| Formula | Case | Method | Remark | Result |
|---|---|---|---|---|
| bare Pd(111) surface | C atom (in C6H14NSi; bonded to H, N and 2 C; one of 2 alike) of reacted SiH3(NiPr2) (split into C6H14NSi (on Pd) and 3 × H (on Pd)), areal coverage of 0.95 per square nanometer | PBEsol ΔSCF on r2SCAN+rVV10 geometries | its lab check passed, but had no case like this; other products may be lower; the hole is probably overscreened in this small cell; a charge-transfer final state, so the main line may lie higher | binding energy of the C 1s photoemission line (zero at the Fermi level, calibrated using one measured line) 285.82 eV |
| hydroxylated wurtzite ZnO(10-10), with 3.0 terminal OH, 3.0 bridging OH and 3.0 H2O per nm² | C atom (in C2H5Zn; bonded to 2 H, C and Zn) of the adsorbed product of the step O-H* + ZnEt2 → O-ZnEt* + C2H6, coverage 0.75 per nm² | HSE06 ΔSCF on r2SCAN+rVV10 geometries | its lab check passed, but had no case like this; the product may have lower forms | EB(C 1s) (adsorbate-free surface E_vac = 0, calibrated to one experimental line) 288.53 eV |
| hydroxylated bixbyite In2O3(111), with 3.4 bridging OH per nm² | C atom (in C2H6GaO; bonded to 3 H and C) of the adsorbed product of the step O-GaEt2* + H2O → O-GaEt(OH)* + C2H6 (earlier: GaEt3 binds at O-H and loses Et as C2H6), coverage 0.56 per nm² | HSE06 ΔSCF on r2SCAN+rVV10 geometries | its lab check passed, but had no case like this; the product may have lower forms | EB(C 1s) (adsorbate-free surface E_vac = 0, calibrated to one experimental line) 289.02 eV |
| uncovered, distorted (100) face of TaN in its cubic phase | C atom (bonded to 3 H and In, and to Ta of the surface; one of 2 alike) of intact adsorbed InMe3, areal coverage of 0.65 per square nanometer | PBEsol ΔSCF on r2SCAN+rVV10 geometries | its lab check passed, but had no case like this; the thin slab distorts; the surface is metastable, as it has a lower form; the slab is probably too thin, so it may be 0.4 eV off; at best metastable, as a reacted form is lower | binding energy of the C 1s photoemission line (zero at the Fermi level, calibrated using one measured line) 284.60 eV |
| (111)-oriented TiN with one NH on every N site of the next growth layer | C atom (bonded to 2 C and O) of intact adsorbed hexafluoroacetylacetone (enol), areal coverage of 1.08 per square nanometer | RPBE ΔSCF on r2SCAN+rVV10 geometries | its lab check passed, but had no case like this; an idealized termination; a bond of the surface opens | binding energy of the C 1s photoemission line (zero at the Fermi level, calibrated using one measured line) 286.08 eV |
| bare Ge(100), with buckled dimers (p(2×2)) | C atom (in CH3In; bonded to 3 H and In) of the adsorbed product of the step InMe2* → InMe* + Me* (earlier: InMe3 dissociates at its bond to Me), coverage 0.78 per nm² | r2SCAN ΔSCF on r2SCAN+rVV10 geometries | its lab check passed, but had no case like this; the product may have lower forms | EB(C 1s) (adsorbate-free surface E_vac = 0, calibrated to one experimental line) 288.22 eV |
| α-cristobalite SiO2(101) surface with 2.4 OSi(CH3)3 and 2.4 OH groups per nm² | C atom (in a molecule with no bond to the surface; bonded to 2 H and 2 C; one of 2 alike) of intact adsorbed 3-hexyne, areal coverage of 0.61 per square nanometer | HSE06 ΔSCF on r2SCAN+rVV10 geometries | its lab check passed, but had no case like this; one of several forms of this termination; at best metastable, as a reacted form is lower | EB(C 1s) (adsorbate-free surface E_vac = 0, calibrated to one experimental line) 290.64 eV |
| bare W(110) | C atom (in C2H6Ga; bonded to 3 H and Ga) of the adsorbed product of the step GaMe3 → GaMe2* + Me*, coverage 0.88 per nm² | RPBE ΔSCF on r2SCAN+rVV10 geometries | its lab check passed, but had no case like this; the product may have lower forms | binding energy of the C 1s photoemission line (zero at the Fermi level, calibrated using one measured line) 283.52 eV |
| clean monoclinic HfO2(001) surface | C atom (bonded to H and 2 O, and to O of the surface) of intact adsorbed HCOOH, areal coverage of 0.95 per square nanometer | HSE06 ΔSCF on r2SCAN+rVV10 geometries | its lab check passed, but had no case like this; the surface is metastable, as it has a lower form; at best metastable, as a reacted form is lower; a bond of the surface opens | EB(C 1s) (adsorbate-free surface E_vac = 0, calibrated to one experimental line) 295.36 eV |
| bare Ru(0001) surface | C atom (in C7H9; bonded to 2 H and 2 C) of the adsorbed product of the step Ru(EtCp)2 → Ru(EtCp)* + EtCp*, areal coverage of 0.99 per square nanometer | RPBE ΔSCF on r2SCAN+rVV10 geometries | its lab check passed, but had no case like this; the product may have lower forms | binding energy of the C 1s photoemission line (zero at the Fermi level, calibrated using one measured line) 285.09 eV |
| bare C54-TiSi2(001) | C atom (bonded to O and Mo; one of 3 alike) of intact adsorbed Mo(CO)6, coverage 0.64 per nm² | PBEsol ΔSCF on r2SCAN+rVV10 geometries | its lab check passed, but had no case like this; the thin slab distorts; the surface is metastable, as it has a lower form; at best metastable, as a reacted form is lower | binding energy of the C 1s photoemission line (zero at the Fermi level, calibrated using one measured line) 286.12 eV |
| bare Co(0001) | C atom (bonded to 3 H and C; 3.8 Å above the adsorbate-free surface's top heavy atom) of intact adsorbed AlEt3, coverage 1.19 per nm² | PBEsol ΔSCF on r2SCAN+rVV10 geometries | its lab check passed, but had no case like this; partly dissociated, with a bond stretched by over 18%; at best metastable, as a reacted form is lower; the hole is probably overscreened in this small cell | binding energy of the C 1s photoemission line (zero at the Fermi level, calibrated using one measured line) 284.41 eV |
| α-Al2O3 (0001) (hydroxylated, bridging OH: 15.3 nm⁻²) | C atom (in a molecule with no bond to the surface; bonded to H, C and 2 Co) of intact adsorbed dicobalt hexacarbonyl tert-butylacetylene, areal coverage of 0.73 per square nanometer | r2SCAN ΔSCF on r2SCAN+rVV10 geometries | its lab check passed, but had no case like this | EB(C 1s) (adsorbate-free surface E_vac = 0, calibrated to one experimental line) 288.97 eV |
| hydroxylated hexagonal La2O3(0001), with 10.0 OH per nm² | C atom (bonded to 3 H and C; one of 2 alike) of intact adsorbed acetylacetone (enol), coverage 0.83 per nm² | PBEsol ΔSCF on r2SCAN+rVV10 geometries | its lab check passed, but had no case like this; one of several forms of this termination; the surface is metastable, as it has a lower form; at best metastable, as a reacted form is lower; a bond of the surface opens; a little less sure, as it converged slowly | EB(C 1s) (adsorbate-free surface E_vac = 0, calibrated to one experimental line) 288.62 eV |
| bare Pt(111) surface | C atom (bonded to 3 H and C; one of 2 alike) of intact adsorbed iPrOH, areal coverage of 0.94 per square nanometer | r2SCAN ΔSCF on r2SCAN+rVV10 geometries | - | binding energy of the C 1s photoemission line (zero at the Fermi level, calibrated using one measured line) 284.07 eV |
| bare β-Si3N4 (10-10) surface | C atom (bonded to 3 H and Si; C-Si 1.84 Å; one of 2 alike) of intact adsorbed SiMe3(NMe2), areal coverage of 0.76 per square nanometer | PBEsol ΔSCF on r2SCAN+rVV10 geometries | its lab check passed, but had no case like this; a bond of the surface opens | EB(C 1s) (adsorbate-free surface E_vac = 0, calibrated to one experimental line) 289.96 eV |
| hydroxylated m-ZrO2(-111) at a bridging OH coverage of 4.5 nm⁻² | C atom (bonded to 2 C and 2 Co) of intact adsorbed dicobalt hexacarbonyl tert-butylacetylene, areal coverage of 0.75 per square nanometer | r2SCAN ΔSCF on r2SCAN+rVV10 geometries | its lab check passed, but had no case like this; at best metastable, as a reacted form is lower; less sure, as electrons probably drifted into a level that the hole pulls down | EB(C 1s) (adsorbate-free surface E_vac = 0, calibrated to one experimental line) 289.64 eV |
| InAs(110) (clean surface) | C atom (in C6H14N; bonded to H, N and 2 C; one of 2 alike) of the adsorbed product of the step SiH3(NiPr2) → SiH3* + NiPr2*, areal coverage of 0.64 per square nanometer | PBEsol ΔSCF on r2SCAN+rVV10 geometries | its lab check passed, but had no case like this; the product may have lower forms | EB(C 1s) (adsorbate-free surface E_vac = 0, calibrated to one experimental line) 289.80 eV |
| bare Al(111) surface | C atom (bonded to 3 H and N; C-N 1.45 Å; one of 4 alike) of intact adsorbed Sn(NMe2)4, areal coverage of 0.91 per square nanometer | RPBE ΔSCF on r2SCAN+rVV10 geometries | its lab check passed, but had no case like this; partly dissociated, with a bond stretched by over 18%; at best metastable, as a reacted form is lower; the hole is probably overscreened in this small cell; a charge-transfer final state, so the main line may lie higher | binding energy of the C 1s photoemission line (zero at the Fermi level, calibrated using one measured line) 285.73 eV |
| hydroxylated anatase TiO2(001) at a terminal OH coverage of 4.7 nm⁻² | C atom (in C12H21O2Ti; bonded to 3 H and C; one of 5 alike) of the adsorbed product of the step O-H* + Ti(C5Me5)(OMe)3 → O-Ti(C5Me5)(OMe)2* + MeOH, areal coverage of 0.78 per square nanometer | PBEsol ΔSCF on r2SCAN+rVV10 geometries | its lab check passed, but had no case like this; the real surface's full reconstruction is left out; the product may have lower forms | EB(C 1s) (adsorbate-free surface E_vac = 0, calibrated to one experimental line) 290.45 eV |
| bromine-passivated Si(100)-2×1 surface with a single Br on every dimer atom | C atom (in CH3AlCl; bonded to 3 H and Al) of reacted AlMe2Cl (split into CH3AlBrCl (with Br from the slab, with no bond to the surface) and CH3 (on Si)), areal coverage of 0.85 per square nanometer | PBEsol ΔSCF on r2SCAN+rVV10 geometries | its lab check passed, but had no case like this; other products may be lower | EB(C 1s) (adsorbate-free surface E_vac = 0, calibrated to one experimental line) 288.43 eV |
| bare Cu(111) surface | C atom (bonded to 3 H and Si) of intact adsorbed SiMe(OMe)3, areal coverage of 1.14 per square nanometer | r2SCAN ΔSCF on r2SCAN+rVV10 geometries | its lab check passed, but had no case like this; the hole is probably overscreened in this small cell | binding energy of the C 1s photoemission line (zero at the Fermi level, calibrated using one measured line) 285.24 eV |
| Si0.5Ge0.5(100)-2×1 with 1 ML of Cl (one on every dimer atom) | C atom (in C8H24HfN4; bonded to 3 H and N; C-N 1.48 Å; one of 2 alike) of reacted Hf(NMe2)4 (turned into C8H24ClHfN4 (with Cl from the slab, on Si)), areal coverage of 0.82 per square nanometer | r2SCAN ΔSCF on r2SCAN+rVV10 geometries | its lab check passed, but had no case like this; one random arrangement of the alloy; other products may be lower | EB(C 1s) (adsorbate-free surface E_vac = 0, calibrated to one experimental line) 290.58 eV |
| InP(110) (clean surface) | C atom (bonded to 3 H and N; one of 4 alike) of intact adsorbed SiMe2(NMe2)2, areal coverage of 0.68 per square nanometer | r2SCAN ΔSCF on r2SCAN+rVV10 geometries | its lab check passed, but had no case like this | EB(C 1s) (adsorbate-free surface E_vac = 0, calibrated to one experimental line) 290.89 eV |
| amorphous Ta2O5 with a surface OH density of 4.7 nm⁻² | C atom (in C8H26HfN4; bonded to 3 H and N; C-N 1.45 Å; one of 7 alike) of reacted Hf(NMe2)4 (turned into C8H26HfN4 (with H2 from the slab, on O)), areal coverage of 0.79 per square nanometer | r2SCAN ΔSCF on r2SCAN+rVV10 geometries | its lab check passed, but had no case like this; one small patch, and a learned potential made the glass; the surface is metastable, as it has a lower form; other products may be lower | EB(C 1s) (adsorbate-free surface E_vac = 0, calibrated to one experimental line) 290.83 eV |
| bixbyite-phase Y2O3(111) after hydroxylation, with 3.1 OH/nm² in bridging positions | C atom (in C2H5Zn; bonded to 2 H, C and Zn) of the adsorbed product of the step O-H* + ZnEt2 → O-ZnEt* + C2H6, areal coverage of 0.52 per square nanometer | PBEsol ΔSCF on r2SCAN+rVV10 geometries | its lab check passed, but had no case like this; the product may have lower forms | EB(C 1s) (adsorbate-free surface E_vac = 0, calibrated to one experimental line) 288.20 eV |
| bare Ir(111) | C atom (bonded to 3 H and C; one of 3 alike) of intact adsorbed tBuNH2, coverage 0.98 per nm² | PBEsol ΔSCF on r2SCAN+rVV10 geometries | its lab check passed, but had no case like this | binding energy of the C 1s photoemission line (zero at the Fermi level, calibrated using one measured line) 284.28 eV |
| pristine (010) facet of Pnma NiSi (smallest lattice constant b) | C atom (bonded to 2 H and O, and to Si of the surface) of intact adsorbed HCHO, areal coverage of 0.89 per square nanometer | RPBE ΔSCF on r2SCAN+rVV10 geometries | its lab check passed, but had no case like this; the thin slab distorts; the surface is metastable, as it has a lower form | binding energy of the C 1s photoemission line (zero at the Fermi level, calibrated using one measured line) 285.06 eV |